First-principles data

According to PBEsol with a finer k-mesh on r²SCAN+rVV10 geometries, a wurtzite-phase GaN(0001) layer between two copper (111) contacts held at the same potential (single-domain film of 8 cation layers, abrupt interfaces, fcc-Cu coherently strained to the film) (remark: the same calculation in r2SCAN+rVV10 missed its lab check; includes any change in the interface's bonding) has a switching-induced shift of the electron injection barrier (P away from minus toward the electrode) of -0.08 eV.